Simulation summary

At the r²SCAN level, interstitial H (H<sub>i</sub>) in A-type lanthana (in the q = +1 charge state) (remark: such values missed their lab check, which had only other elements) shows an initial-state chemical shift of the La 3d binding energy with respect to the defect-free host, averaged over 2 atoms located 2.4 Å from the center of the defect of 0.04 eV, a La 3d binding energy shift relative to defect-free bulk in the initial-state approximation (single atom 2.9 Å from the defect centre) of 0.22 eV, a La 3d binding energy shift relative to defect-free bulk in the initial-state approximation (single atom 3.0 Å from the defect centre) of 0.15 eV, an initial-state chemical shift of the La 3d binding energy with respect to the defect-free host, averaged over 2 atoms located 3.5 Å from the center of the defect of 0.16 eV, a La 3d binding energy shift relative to defect-free bulk in the initial-state approximation (single atom 4.0 Å from the defect centre) of 0.28 eV and a La 3d binding energy shift relative to defect-free bulk in the initial-state approximation (single atom 4.2 Å from the defect centre) of 0.22 eV.